Computed values

Formula; Case; Method; Remark; Wave number within the harmonic approximation [1/cm]; Harmonic frequency with ¹³C substituted for ¹²C at the defect C atom [1/cm]
α-quartz silica; defect pair of a F atom occupying an O lattice site and a C atom occupying a Si lattice site, charge +1, C1 symmetry, local vibrational mode: the 2nd highest of 4; r²SCAN; its lab check passed, but had no case like this; 1506; 1467